| crystal | symmetry | case | theory | density of states within about 0.2 eV of the Fermi level [states/eV per atom] | mean Fermi velocity [10⁵ m/s] | spin polarisation near the Fermi level [%] | largest spin moment on one atom [μB] |
|---|---|---|---|---|---|---|---|
| RuRhCo2 | Cmmm | under biaxial strain of +0.8% in the (001) plane | DFT-PBE | 1.349 | 3.573 | -2.83 | 0.959 |